Calculated properties

[HSE06 + spin-orbit coupling] SrSi7P10 (P1, No. 1), mobile holes (h⁺): Seebeck coefficient (1e+18 cm⁻³ doping, 600 K) = 663 μV K⁻¹, Seebeck coefficient (1e+19 cm⁻³ doping, 600 K) = 465 μV K⁻¹, Seebeck coefficient (1e+20 cm⁻³ doping, 600 K) = 268 μV K⁻¹, Seebeck coefficient (1e+21 cm⁻³ doping, 600 K) = 82 μV K⁻¹
[HSE06 + spin-orbit coupling] SiAsSe (Pnna, No. 52), mobile holes (h⁺): Seebeck coefficient (1e+18 cm⁻³ doping, 600 K) = 726 μV K⁻¹, Seebeck coefficient (1e+19 cm⁻³ doping, 600 K) = 528 μV K⁻¹, Seebeck coefficient (1e+20 cm⁻³ doping, 600 K) = 330 μV K⁻¹, Seebeck coefficient (1e+21 cm⁻³ doping, 600 K) = 138 μV K⁻¹